Simulation summary

PBE predicts that D022 titanium trialuminide (remark: without LO-TO splitting) has a highest zone-center phonon of 344 cm-1.
EAM (force field) predicts that PbAu3 [Pm-3m] (remark: without LO-TO splitting) has a highest zone-center phonon of 115 cm-1.